Simulation summary

Within r²SCAN, monoclinic Zr₂PtGa (space group P2₁/m, #11) is found to have an unscreened free-carrier plasma energy ħω_p of 3.30 eV, a smallest principal Drude plasma energy ħω_p of 2.71 eV, a lowest plasmon energy of 15.71 eV, a −Re(ε)/Im(ε) at a wavelength of 633 nm of 0.05, an absorptance averaged over the solar spectrum in the opaque limit of 44 % and a luminous transmittance of a 10 nm thick film of 28 %.